Calculated properties

We ran DFT (r2SCAN) on the F-S pair, with F off-centre on a vacant Ru site and S on the Ru site, in hexagonal ruthenium metal (Ru) [P63/mmc, no. 194] (2.58 Å pair in a 96-site cell, parent sites 2.65 Å apart, no host atom common to both first shells, F–Ru coordination number 2) and found that its nearest S–Ru separation is 2.32 Å and its S off-site displacement is 0.58 Å.

When the H-transfer step from adsorbed (CH3)2NNH2 to the Pt(111) surface, (CH3)2NNH2* → CH3N(CH3)NH* + H* is calculated with harmonic transition-state theory on RPBE//rev-vdW-DF2, the base-10 logarithm of the forward reaction rate constant in s⁻¹ at 200 °C is 0.9, the base-10 logarithm of the forward reaction rate constant in s⁻¹ at 300 °C is 2.9, the base-10 logarithm of the forward reaction rate constant in s⁻¹ at 400 °C is 4.2, the log10 k$_{b}$ (s⁻¹ per site, unit coverages) at 300 °C is 6.6 and the log10 γ at 300 °C, γ = reaction probability per gas-surface collision is -9.7.

We ran HISS on substitutional Ru on the Ge site ($\mathrm{Ru_{Ge}}$) in rutile GeO$_{2}$ (net spin 2 μB at charge 0 and 1 μB at charge -1) and found that its offset ΔQ of the potential energy curve minima for charge states 0 and -1 is 0.82 amu^½ Å and its max. atomic displacement, 0/-1 is 0.05 Å.

When F at the coincidence boundary between Ru (0001) and trigonal α-quartz SiO$_{2}$ (0001) terminated by O (most stable site, one solute atom per 0.82 nm², matched at 13:4 surface cells, rotated by 13.9°, SiO2 strained by -0.9% and -0.9%) is calculated with DFT (r2SCAN) (remark: an idealized interface, with no sites tried inside the SiO2; a lower, rearranged form isn't counted), the closest F-Ru separation at the solute atom is 2.08 Å, the closest F-O separation at the solute atom is 2.41 Å, the Bader charge of the fluorine solute is -0.65 e and the V$_{Vor}$(F solute) is 14.4 Å3.

We ran PW6B95-D3(BJ)//ωB97X-D3(BJ) on the gas-phase conversion of W(OH)3Br2 to W(OH)4Br via protonolysis by H2O with release of HBr (remark: the same calculation in ωB97M-V missed its lab check on transition metals' reaction enthalpies; strong spin-orbit coupling is left out) and found that its enthalpy change from reactants to products at 298 K is 18.8 kJ/mol.

We ran r2SCAN on HSE06 geometries on the In-In pair ($\mathrm{In_{Sn}}$–$\mathrm{In_{Sn}}$) in rutile SnO$_{2}$ [P4$_{2}$/mnm] (charge +1, spin 3/2, about C1 symmetry, nucleus: In with 6 O at 2.06 to 2.29 Å, part of the defect, 2.22 Å from the atom with the most spin) (remark: a lower, rearranged state exists; a state with opposed spins is lower; the ground state is unsure; the isotropic part lacks core polarization) and found that its A$_{iso}$(¹¹⁵In) is -44.8 MHz and its anisotropic ¹¹⁵In hyperfine interaction constant b (A∥ = a + 2b) is -0.56 MHz.

When the removal of one surface atom as GeI4(g) on originally adsorbate-free Ge(100) with buckled dimer rows in p(2×2) order, with 9.4 I nm⁻² added by adsorption (1.28 nm² cell) is calculated with rev-vdW-DF2//r2SCAN+rVV10 (remark: not checked against measurements; a rebuilt layer, which a real surface needn't reach; an upper bound), the lowest removal energy found among the sites, with any ligands supplied by the surface is 1.31 eV.

When the Br–vacancy complex in W [Pm-3n] (the lowest of the inequivalent W sites, Br next to 10 W) is calculated with DFT (r2SCAN) (remark: not checked against measurements), the interstitial Br–vacancy binding energy without zero-point correction (positive = attractive) is 7.85 eV and the interstitial Br–vacancy binding energy including zero-point energy (positive = attractive) is 7.87 eV.